Computed values

Task: estimate the PBEsol result for a neutral Ge monovacancy in orthorhombic SnGeO$_4$ in Cmmm (supercell size: 24 atoms).
Answer: mean radial displacement of the defect's first coordination shell (positive outward) 0.143 Å and maximum atomic displacement in the host lattice 0.244 Å